Computed values

## monoclinic Pu3FeK2O12 (C2/m)
r2SCAN+U results
net spin moment: 0.56 μB/atom

## NiGe3P4 (I-42m)
DFT-r2SCAN results
E_form: -0.17 eV atom⁻¹

## orthorhombic La5Sb2Te2 (Cmce)
r2SCAN+rVV10 results
Bader volume averaged over La sites: 26.2 Å3
Bader volume averaged over Sb sites: 38.2 Å3
Bader volume averaged over Te sites: 43.2 Å3

## LaPtIn3 (I4mm)
DFT-r2SCAN results
E_form: -0.74 eV atom⁻¹

## tetragonal NpCa3N4 (I4/mmm)
r2SCAN shifted to the HSE06 gap results
refractive index extrapolated to infinite wavelength: 2.51
electronic part of the relative permittivity (εel): 6.29
n at 589 nm: 2.69
long-wavelength birefringence: 0.008
birefringence Δn at 589 nm: 0.115
direct absorption onset at α = 1 μm⁻¹: 3.10 eV

## tetragonal Ru3V2Mg (P4/mmm)
DFT-r2SCAN results
stiffness matrix element C11: 391 GPa
stiffness matrix element C12: 137 GPa
stiffness matrix element C13: 107 GPa
stiffness matrix element C33: 298 GPa
stiffness matrix element C44: 101 GPa
stiffness matrix element C66: 113 GPa

## tetragonal GaZnHfSc (P4mm)
DFT-r2SCAN results
maximum ρλ over the transport axes: 51.1 ×10⁻¹⁶ Ω m²
transport spin polarization: -9 %

## orthorhombic Sn2YSe4 (Cmcm)
r2SCAN+rVV10 results
Sn–Se nearest-neighbor distance: 2.82 Å
Y–Se nearest-neighbor distance: 2.83 Å